Calculated properties

Calculations on Bi2MgO6 (#136) with HSE06 with spin–orbit coupling yield a undoped conductivity over relaxation time (a, 600 K) of 0.00012 ×10¹⁸ per Ω m s, a undoped conductivity over relaxation time (a, 900 K) of 0.0075 ×10¹⁸ per Ω m s, a undoped conductivity over relaxation time (c, 600 K) of 0.00013 ×10¹⁸ per Ω m s and a undoped conductivity over relaxation time (c, 900 K) of 0.0085 ×10¹⁸ per Ω m s. Calculations on CuGaTe2 (#160) with r2SCAN with spin–orbit coupling (remark: The undoped crystal's own electrons and holes change the coefficient by 10 μV/K or more up to 10²⁰ per cm³ at 300 K, up to 10²¹ at 600 K and up to 10²¹ at 900 K, and the second set's often at heavier doping and lower temperature too. Those values, of which some even have their sign reversed, hang on the overlap, and on giving electrons and holes the same relaxation time. r2SCAN can close a real gap. HSE06 gives these bands no gap) yield a undoped conductivity over relaxation time (a, 300 K) of 36 ×10¹⁸ per Ω m s, a undoped conductivity over relaxation time (a, 600 K) of 42 ×10¹⁸ per Ω m s, a undoped conductivity over relaxation time (a, 900 K) of 50 ×10¹⁸ per Ω m s, a undoped conductivity over relaxation time (c, 300 K) of 30 ×10¹⁸ per Ω m s, a undoped conductivity over relaxation time (c, 600 K) of 32 ×10¹⁸ per Ω m s and a undoped conductivity over relaxation time (c, 900 K) of 36 ×10¹⁸ per Ω m s.